Simulation summary

Within PBEsol, polar Pca2₁ Hf0.5Zr0.5O2 containing In on 12.5% of cation sites together with compensating O-site vacancies on 3.12% of O sites (zero stress, single Hf14Zr14In4O62 SQS cell, homogeneous polarization switching with polar and spacer layers interchanged) (remark: not checked against measurements) is found to have a switching barrier of 42.3 meV per formula unit, an energy of the reversed state relative to the start, with the dopants left in place of 32.2 meV per formula unit and a spontaneous polarization (half the charge switched along c) of 42.5 μC/cm².
Within LDA, Pca2_1 Hf0.5Zr0.5O2:Ca with 3.12% Ca on the cation sublattice and 1.56% compensating plus 1.56% uncompensated V_O on the O sublattice (zero stress, single Zr16Hf15CaO62 SQS cell, homogeneous polarization switching with polar and spacer layers interchanged) (remark: not checked against measurements) is found to have a switching barrier of 49.6 meV per formula unit, an energy of the reversed state relative to the start, with the dopants left in place of 24.9 meV per formula unit and a spontaneous polarization (half the charge switched along c) of 51.0 μC/cm².
polar orthorhombic (Pca21) Hf0.5Zr0.5O2 with Ca on 3.12% of the cation sites and compensating vacancies on 1.56% of the O sites ((001) film at -2% biaxial strain, one quasi-random Zr16Hf15CaO63 cell, uniform polarization reversal with the polar and spacer layers swapping roles) was studied in r²SCAN (remark: not checked against measurements), where its switching barrier equals 59.2 meV per formula unit, its energy of the reversed state relative to the start, with the dopants left in place equals 22.8 meV per formula unit and its spontaneous polarization (half the charge switched along c) equals 53.8 μC/cm².
Within r²SCAN+rVV10, polar orthorhombic (Pca21) HfO2 with Sc on 3.12% of the cation sites and F on 1.56% of the anion sites (stress-free, one quasi-random Hf31ScO63F cell, uniform polarization reversal with oxygen crossing the cation planes, through Pbcm) (remark: not checked against measurements) is found to have a switching barrier of 163.1 meV per formula unit, an energy of the reversed state relative to the start, with the dopants left in place of 0.0 meV per formula unit and a spontaneous polarization (half the charge switched along c) of 67.3 μC/cm².
Within HSE06 on r²SCAN+rVV10 geometries, polar orthorhombic (Pca21) Hf0.5Zr0.5O2 with Sc on 6.25% of the cation sites and compensating vacancies on 1.56% of the O sites (stress-free, one quasi-random Hf15Zr15Sc2O63 cell, uniform polarization reversal with the polar and spacer layers swapping roles) (remark: not checked against measurements; may be too low, as this method's own top may lie elsewhere; another path to the same state is lower) is found to have a switching barrier of 59.3 meV per formula unit.
wurtzite AlN with Sc on 50% of the cation sites ((0001) film at -3% biaxial strain, one quasi-random Al24Sc24N48 cell, lowest unconstrained path found for polarization reversal in 48 formula units) was studied in HSE06 on r²SCAN+rVV10 geometries (remark: not checked against measurements), where its switching barrier equals 59.9 meV per formula unit.
Ca- and W-codoped o-Hf0.5Zr0.5O2 (Pca2₁), Ca at 6.25% and W at 6.25% of the cation sublattice (fully relaxed, one Hf14Zr14Ca2W2O64 SQS, uniform shift-across (SA) switching path through Pbcm, O passing through the cation planes) was studied in PBEsol (remark: not checked against measurements), where its switching barrier equals 137.5 meV per formula unit, its energy of the reversed state relative to the start, with the dopants left in place equals 1.0 meV per formula unit and its spontaneous polarization (half the charge switched along c) equals 67.5 μC/cm².
polar Pca2₁ ZrO2 containing Sr on 3.12% of cation sites together with compensating O-site vacancies on 1.56% of O sites ((111) layer, +1% biaxial strain, one quasi-random Zr31SrO63 structure, lowest polarization-inversion path found with no constraint on the path, 32 formula units) was studied in r²SCAN+rVV10 (remark: not checked against measurements), where its switching barrier equals 24.4 meV per formula unit.
polar orthorhombic (Pca21) Hf0.5Zr0.5O2 with Ce on 12.5% of the cation sites (stress-free, one quasi-random Hf14Zr14Ce4O64 cell, lowest unconstrained path found for polarization reversal in 32 formula units) was studied in r²SCAN+rVV10 (remark: not checked against measurements; may be too low; the saddle is unconfirmed), where its switching barrier equals 37.8 meV per formula unit.
Within PBEsol, polar orthorhombic ZrO2 with Te substituting for 12.5% of the cations (stress-free, single Zr28Te4O64 special quasirandom structure, collective polarization reversal through the nonpolar tetragonal intermediate) (remark: not checked against measurements; the tetragonal structure is distorted) is found to have a switching barrier of 77.6 meV per formula unit, an energy of the reversed state relative to the start, with the dopants left in place of 1.7 meV per formula unit and a spontaneous polarization (half the charge switched along c) of 45.3 μC/cm².
polar Pca2₁ HfO2 containing Sc on 12.5% of cation sites together with compensating O-site vacancies on 3.12% of O sites (zero stress, single Hf28Sc4O62 SQS cell, homogeneous polarization switching with polar and spacer layers interchanged) was studied in HSE06 on r²SCAN+rVV10 geometries (remark: not checked against measurements), where its switching barrier equals 58.6 meV per formula unit.
Sc-doped wurtzite AlN with Sc on 12.5% of cation sites (0 GPa, one Al42Sc6N48 quasirandom supercell, lowest of the unconstrained ferroelectric switching paths found, 48 formula units) was studied in r²SCAN (remark: not checked against measurements), where its switching barrier equals 76.4 meV per formula unit.
Within r²SCAN, Y- and Nb-codoped o-HfO2 (Pca2₁), Y at 12.5% and Nb at 12.5% of the cation sublattice (zero stress, single Hf24Y4Nb4O64 SQS cell, homogeneous polarization switching with polar and spacer layers interchanged) (remark: not checked against measurements; another path to the same state is lower) is found to have a switching barrier of 43.5 meV per formula unit.
Within r²SCAN+rVV10, polar orthorhombic (Pca21) HfO2 with Ti on 6.25% of the cation sites ((111) film at -1% biaxial strain, one quasi-random Hf30Ti2O64 cell, lowest unconstrained path found for polarization reversal in 32 formula units) (remark: not checked against measurements) is found to have a switching barrier of 38.4 meV per formula unit.
Within HSE06 on r²SCAN+rVV10 geometries, polar Pca2₁ Hf0.5Zr0.5O2 containing Gd on 6.25% of cation sites together with compensating O-site vacancies on 1.56% of O sites ((001) film with εxx = εyy = -2% in the film plane, one Hf15Zr15Gd2O63 SQS supercell, homogeneous reversal via space group Pbcm, O atoms traversing the cation planes) (remark: not checked against measurements) is found to have a switching barrier of 155.9 meV per formula unit.
Within LDA, polar orthorhombic (Pca21) HfO2 with Y on 3.12% of the cation sites, Gd on 3.12% of the cation sites and compensating vacancies on 1.56% of the O sites (stress-free, one quasi-random Hf30YGdO63 cell, lowest unconstrained path found for polarization reversal in 32 formula units) (remark: not checked against measurements) is found to have a switching barrier of 49.8 meV per formula unit.
Within LDA, Al–Ti co-doped polar o-phase ZrO2 (Pca2_1) with Al on 12.5% and Ti on 6.25% of cation sites, compensated by vacancies on 3.12% of O sites (0 GPa, one Zr26Al4Ti2O62 quasirandom supercell, lowest of the unconstrained ferroelectric switching paths found, 32 formula units) (remark: not checked against measurements) is found to have a switching barrier of 1.6 meV per formula unit.
Within r²SCAN, wurtzite-type GaN with zinc substituted on 16.7% and tantalum on 8.33% of the cation sites (unstressed, one Ga36Zn8Ta4N48 SQS, uniform polarity inversion across the flat-layer hexagonal state) (remark: not checked against measurements) is found to have a switching barrier of 380.4 meV per formula unit, an energy of the reversed state relative to the start, with the dopants left in place of 1.5 meV per formula unit and a spontaneous polarization (half the charge switched along c) of 130.8 μC/cm².
Within r²SCAN+rVV10, Sc-doped wurtzite AlN with Sc on 25% of cation sites (biaxially strained (0%) (0001) film, single Al36Sc12N48 SQS, coherent polarization reversal through the layered hexagonal phase) (remark: not checked against measurements) is found to have a switching barrier of 282.2 meV per formula unit and an energy of the reversed state relative to the start, with the dopants left in place of 4.0 meV per formula unit.
wurtzite Ga0.75Sc0.25N with Y on 12.5% of the cation sites (stress-free, one quasi-random Ga30Sc12Y6N48 cell, uniform polarization reversal through the layered hexagonal structure) was studied in r²SCAN (remark: not checked against measurements), where its switching barrier equals 198.1 meV per formula unit and its energy of the reversed state relative to the start, with the dopants left in place equals 3.8 meV per formula unit.
wurtzite GaN with Y on 33.3% of the cation sites ((0001) film at -3% biaxial strain, one quasi-random Ga32Y16N48 cell, lowest unconstrained path found for polarization reversal in 48 formula units) was studied in LDA (remark: not checked against measurements), where its switching barrier equals 54.5 meV per formula unit.
Within PBEsol, La-doped wurtzite Al0.67Sc0.33N with La on 16.7% of cation sites ((0001) layer, +3% biaxial strain, one quasi-random Al24Sc16La8N48 structure, lowest polarization-inversion path found with no constraint on the path, 48 formula units) (remark: not checked against measurements) is found to have a switching barrier of 21.6 meV per formula unit.
Within PBEsol, Lu-doped wurtzite Al0.83Sc0.17N with Lu on 16.7% of cation sites (0 GPa, one Al32Sc8Lu8N48 quasirandom supercell, lowest of the unconstrained ferroelectric switching paths found, 48 formula units) (remark: not checked against measurements) is found to have a switching barrier of 57.5 meV per formula unit.
Within r²SCAN+rVV10, Y-doped wurtzite Al0.83Sc0.17N with Y on 2.08% of cation sites (0 GPa, one Al39Sc8YN48 quasirandom supercell, lowest of the unconstrained ferroelectric switching paths found, 48 formula units) (remark: not checked against measurements) is found to have a switching barrier of 76.8 meV per formula unit.
polar orthorhombic (Pca21) ZrO2 with La on 6.25% of the cation sites, Ce on 3.12% of the cation sites and compensating vacancies on 1.56% of the O sites (stress-free, one quasi-random Zr29La2CeO63 cell, uniform polarization reversal with oxygen crossing the cation planes, through Pbcm) was studied in PBEsol (remark: not checked against measurements), where its switching barrier equals 123.6 meV per formula unit, its energy of the reversed state relative to the start, with the dopants left in place equals -0.9 meV per formula unit and its spontaneous polarization (half the charge switched along c) equals 68.7 μC/cm².
Y-doped wurtzite Al0.75Sc0.25N with Y on 2.08% of cation sites (0 GPa, one Al35Sc12YN48 quasirandom supercell, lowest of the unconstrained ferroelectric switching paths found, 48 formula units) was studied in PBEsol (remark: not checked against measurements), where its switching barrier equals 66.5 meV per formula unit.
Within r²SCAN, Al–Ge co-doped polar o-phase HfO2 (Pca2_1) with Al on 12.5% and Ge on 6.25% of cation sites, compensated by vacancies on 3.12% of O sites (0 GPa, one Hf26Al4Ge2O62 quasirandom supercell, lowest of the unconstrained ferroelectric switching paths found, 32 formula units) (remark: not checked against measurements; the polar phase is strongly distorted) is found to have a switching barrier of 24.3 meV per formula unit.
B-doped wurtzite GaN with B on 4.17% of cation sites ((0001) layer, -3% biaxial strain, one quasi-random Ga46B2N48 structure, lowest polarization-inversion path found with no constraint on the path, 48 formula units) was studied in PBEsol (remark: not checked against measurements), where its switching barrier equals 122.2 meV per formula unit.
polar o-HfO2 with 6.25% of the cations replaced by Y, placed by filling adjacent cation planes normal to its b axis in turn, and 1.56% of the O sites vacant for compensation (polarization flipped uniformly in a stress-free Hf30Y2O63 cell, Pbcm route with oxygen moving to the other side of the cation planes) was studied in PBEsol (remark: not checked against measurements), where its switching barrier equals 167.5 meV per formula unit, its energy of the reversed state relative to the start, with the dopants left in place equals -0.1 meV per formula unit and its spontaneous polarization (half the charge switched along c) equals 66.9 μC/cm².
B-doped wurtzite AlN with B on 8.33% of cation sites (biaxially strained (-2%) (0001) film, single Al44B4N48 SQS, coherent polarization reversal through the layered hexagonal phase) was studied in HSE06 on r²SCAN+rVV10 geometries (remark: not checked against measurements), where its switching barrier equals 520.3 meV per formula unit.
polar Pca2₁ Hf0.5Zr0.5O2 containing Ga on 6.25% of cation sites together with compensating O-site vacancies on 1.56% of O sites ((001) film, 0% biaxial strain, Hf15Zr15Ga2O63 SQS cell, homogeneous polarization switching with polar and spacer layers interchanged) was studied in LDA (remark: not checked against measurements), where its switching barrier equals 41.6 meV per formula unit, its energy of the reversed state relative to the start, with the dopants left in place equals 23.8 meV per formula unit and its spontaneous polarization (half the charge switched along c) equals 48.4 μC/cm².
Within HSE06 on r²SCAN+rVV10 geometries, wurtzite GaN with Mg on 25% of the cation sites and Zr on 25% of the cation sites (stress-free, one quasi-random Ga24Mg12Zr12N48 cell, lowest unconstrained path found for polarization reversal in 48 formula units) (remark: not checked against measurements) is found to have a switching barrier of 67.2 meV per formula unit.